r²SCAN+rVV10 predicts that a surface Ga atom (bonded to 2 F and 3 O; 1.6 Å below the surface's top heavy atom; one of 4 alike) of fluorinated β-Ga2O3(010), with 2.9 terminal F and 8.7 bridging F per nm² (remark: the surface is metastable, as it has a lower form) has a shortest Ga-F bond distance of 1.74 Å, a d_max(Ga–F) of 1.99 Å, a shortest Ga-O bond distance of 1.87 Å and a d_max(Ga–O) of 2.04 Å.